DFT results

formula, case, method, remark, "built-in voltage (top electron barrier minus bottom, at zero displacement field) [V]"
short-circuited W(110)/Pca2_1-Hf₀.₅Zr₀.₅O₂(001)/W(110) heterostructure, "8 cation planes thick, ordered alloy, bcc W strained to fit the film, abrupt single-domain model, polarization counted from cubic fluorite, with Hf in place of all the outermost cations at its top interface", PBEsol on r²SCAN+rVV10 geometries, "not checked against measurements; such voltages were far off in lab checks, mostly with the wrong sign", -0.06
a shorted capacitor of polar (Pca21) HfO2 (001) between Mo(110) electrodes, "8 cation planes thick, bcc Mo strained to fit the film, abrupt single-domain model, polarization counted from cubic fluorite, with 1/2 O removed for each outermost cation at its top interface", PBEsol on r²SCAN+rVV10 geometries, "not checked against measurements; such voltages were far off in lab checks, mostly with the wrong sign", -0.70